hexagonal SbNbS4 (P-6m2), +2% biaxial strain in the (0001) plane | DFT-LDA | average volume per atom 20 Å3/atom
monoclinic Ge2Si3 (Cm), at 3 GPa | Tersoff (force field) | average volume per atom 20 Å3/atom
monoclinic In4S5Se (C2) | DFT (PBE) | average volume per atom 23 Å3/atom
chalcopyrite BeSiAs2 (I-42d) | CHGNet 0.3.0 (machine-learned potential) | average volume per atom 19 Å3/atom